## NbMo₃Se₈ (space group P6̄m2)
PET-OMat-S (machine-learned potential) results
remark: doubtful: it includes the strain energy of another functional's geometry
E_form: -0.7 eV/atom

## ordered Mg₀.₅Cd₀.₅SnO₃ (space group R3)
GGA-PBE results
E_form: -1.8 eV/atom

## PrCr2Sb (space group I41/amd)
GGA-PBE results
E_form: 0.2 eV/atom

## InGa2Al3As6 (space group Pm)
MACE-MPA-0 (machine-learned potential) results
E_form: -0.4 eV/atom

## RbLiSO₄ (space group P6₃)
PBEsol+D3 results
E_form: -2.0 eV/atom

## 4H-ZnS, initial space group P63mc, form 2
GGA-PBEsol results
remark: doubtful: the k-mesh, or the interpolation on it, may be too coarse
E_form: -0.8 eV/atom
measured: ZnS (zincblende, F-43m): formation enthalpy = -206 kJ/mol (298.15 K)

## Al2TaNbO8 (space group I-4)
MACE-MPA-0 (machine-learned potential) results
E_form: -2.9 eV/atom

## Ba₂CuS₃ (space group P6̄)
PW91 results
remark: doubtful: it includes the strain energy of another functional's geometry
E_form: -1.2 eV/atom

## KAuFeF₅ (space group Imma)
PBE+U results
E_form: -2.3 eV/atom

## LiAl (space group P4/mmm)
PBE+D3(BJ) results
remark: doubtful: it includes the strain energy of another functional's geometry
E_form: -0.1 eV/atom
measured: LiAl (Fd-3m): formation enthalpy = -48.1 kJ/mol (298 K)

## KI, atomically thin sheet
MACE-MPA-0 (machine-learned potential) results
E_form: -1.6 eV/atom

## HfO2 (space group Pca21)
r²SCAN results
E_form: -3.8 eV/atom
measured: HfO2 (monoclinic, P21/c): formation enthalpy = -1144.7 kJ/mol (298 K)

## ordered Al₀.₅In₀.₅CuO₂ (space group C2/m)
LDA results
E_form: -1.8 eV/atom

## La₄Ga₂N₅ (space group C2/m)
GGA-PBE results
E_form: -0.9 eV/atom

## HfZrNbN₃ (space group Imm2)
PET-MAD-S 1.6 (machine-learned potential) results
E_form: -1.7 eV/atom

## VSnSe₄ (space group P3̄m1)
r2SCAN+rVV10 results
remark: doubtful: it includes the strain energy of another functional's geometry
E_form: -0.6 eV/atom